formula & case & functional & minimum S(molecule)–Ru(surface) distance [Å] & minimum C(molecule)–Ru(surface) distance [Å] & largest adsorption-induced C–C bond stretch in the molecule [%] & net Bader charge of the adsorbed molecule [e] \\
\hline
clean Ru(0001) & benzenethiol adsorbed, in-plane cell area 1.01 nm² & r2SCAN+rVV10 & 2.35 & 2.12 & 4 & -0.58 \\